First-principles data

interfacial diffusion of F at the Cu(111)/β-Si₃N₄(0001) coincidence interface, periodic interface cell with 9:1 surface cells, 0° between the lattices, Si₃N₄ strain -0.3% × -0.3% | DFT-PBEsol (remark: the same calculation in r2SCAN missed its lab check; an idealized interface) | energy of the substitutional F above the most stable state of F there 0.00 eV | energy of the pair of substitutional F and a vacancy on Cu sites above the most stable state of F there 0.03 eV | energy of the interstitial F above the most stable state of F there 0.16 eV